Computed values

Q: What does HSE06 give for the (100) surface of Mn5Co (Cmmm) (3.5 Å film)?
A: The calculated VBM–CBM gap is 0.00 eV.

Task: estimate the r²SCAN result for Cu_Pd in LaPdGa2Al4 (P4/mmm, no. 123) (1 in 4).
Answer: electronic DOS in a window of about ±0.4 eV centered on the Fermi energy 0.212 states/eV per atom

Q: What does vdW-DF3-opt1 give for the (010) surface of Bi3AsSe3 (P21/m) (10.5 Å film)?
A: The conduction band minimum below the vacuum level is 4.69 eV.

Q: What does r²SCAN give for the (110) surface plane of Y2AuP2O (C2/m, no. 12) (7.7 Å film)?
A: The ionization energy is 3.52 eV.

Q: What does HSE06 give for V_Cs^0 in Cs2FeNiC6N6 (Fm-3m, no. 225) (32-atom cell, from the pure elements) (remark: doubtful: it includes the strain energy of another functional's geometry)?
A: The formation energy is 4.38 eV.

Q: What does r²SCAN give for the (10-10) surface plane of Au5In2Sb2 (P-3m1, no. 164) (14.2 Å film)?
A: The work function φ is 4.42 eV.

Task: estimate the r²SCAN result for Hf_Ba in rhombohedral BaBiO3 (1 in 8).
Answer: average distance from the dopant site to its 3 nearest neighbors 2.040 Å and lattice volume change on a per-atom basis 0.379 %

Q: What does r²SCAN give for Ge_Sn^0 (site 3 of 3) in ordered Sn0.5Ge0.5Te (C2, no. 5) (36-atom cell)?
A: The mean outward NN displacement Δr around the defect is -0.066 Å and the displacement d_max of the most displaced host atom is 0.098 Å.

Q: What does mBEEF give for Ge_P (site 2 of 2) in LiTiP2O7 (P21, no. 4) (1 in 8)?
A: The calculated max. energy gap near EF is 3.135 eV and the calculated E_LUMO − E_HOMO is 0.000 eV.

Q: What does r2SCAN+SOC give for the (100) surface plane of Hf5CN4 (C2/m, no. 12) (18.5 Å film) (remark: doubtful: it includes the strain energy of another functional's geometry)?
A: The surface energy per unit area is 2.58 J/m2.

Task: estimate the GGA-PBEsol result for the (100) surface plane of ordered Sc0.2In0.6Ga0.2N (Imm2, no. 44) (3.4 Å film) (remark: doubtful: the cells may differ in a second way, such as a distortion that only some of them made, so their differences needn't come from the stated change).
Answer: conduction band minimum below the vacuum level 3.81 eV

Q: What does r²SCAN give for a neutral N interstitial in Ag2Cu (P4/mmm) (24-atom cell, Ag-rich)?
A: The formation energy is 1.79 eV.

Q: What does mBEEF give for an isolated sheet of HfBiTe (R-3m, no. 166) (3 layers)?
A: The electronic DOS in a window of about ±0.2 eV centered on the Fermi energy is 0.434 states/eV per atom.

Q: What does GGA-PBEsol give for GdSn3 (P4/mmm, no. 123)?
A: The lattice constant a is 4.646 Å and the cell parameter along the c axis is 4.650 Å.

Task: estimate the SOGGA11 result for Ga4NP2Sb (Pmm2).
Answer: electronic DOS in a window of about ±0.4 eV centered on the Fermi energy 0.177 states/eV per atom

Task: estimate the PET-OMat-S (machine-learned potential) result for Ge_C (site 1 of 2) in Na2Ca2C3O9 (Amm2, no. 38) (1 in 6).
Answer: substitution energy 1.55 eV